{"formula": "ZnO (P63mc) with Mo on 2.78% of the Zn sites (1.2×10²¹ cm⁻³)", "case": "periodic array of neutral dopants, at the undoped r2SCAN lattice, site symmetry 3m, no spin-orbit coupling", "xc": "TASK on r2SCAN geometries", "remark": "not checked against measurements; dopant states pin the Fermi level, so the carrier count is an estimate", "computed mean energy of the majority-spin impurity band in the gap (above the valence band edge) [eV]": 1.30, "computed bottom of the majority-spin impurity band in the gap (above the valence band edge) [eV]": 1.28, "computed top of the majority-spin impurity band in the gap (above the valence band edge) [eV]": 1.33, "filling of the majority-spin impurity band in the gap [%]": 100, "share on Mo of the majority-spin impurity band in the gap [%]": 70, "share on Mo's neighbors of the majority-spin impurity band in the gap [%]": 19}
{"formula": "SnO2 (tetragonal, P42/mnm) with 4.17% Bi occupancy of the Sn site (1.1×10²¹ cm⁻³)", "case": "periodically repeated neutral dopants, lattice constants fixed at the undoped r2SCAN values, no SOC", "xc": "HSE06 on r2SCAN geometries", "remark": "not checked against measurements", "computed mean energy of the majority-spin impurity band in the gap (above the valence band edge) [eV]": 1.84, "computed bottom of the majority-spin impurity band in the gap (above the valence band edge) [eV]": 1.52, "computed top of the majority-spin impurity band in the gap (above the valence band edge) [eV]": 1.93, "filling of the majority-spin impurity band in the gap [%]": 100, "share on Bi of the majority-spin impurity band in the gap [%]": 33, "share on Bi's neighbors of the majority-spin impurity band in the gap [%]": 47}
{"formula": "3C-SiC (F-43m) with B on 3.7% of the C sites (1.8×10²¹ cm⁻³)", "case": "periodic array of neutral dopants, at the undoped r2SCAN lattice, no spin-orbit coupling", "xc": "HSE06 on r2SCAN geometries", "remark": "not checked against measurements; its carriers are neither clearly free nor bound; the valence band edge is ill-defined", "computed mean energy of the majority-spin impurity band in the gap (above the valence band edge) [eV]": 0.05, "computed bottom of the majority-spin impurity band in the gap (above the valence band edge) [eV]": -0.41, "computed top of the majority-spin impurity band in the gap (above the valence band edge) [eV]": 0.28, "filling of the majority-spin impurity band in the gap [%]": 100, "share on B of the majority-spin impurity band in the gap [%]": 17, "share on B's neighbors of the majority-spin impurity band in the gap [%]": 17}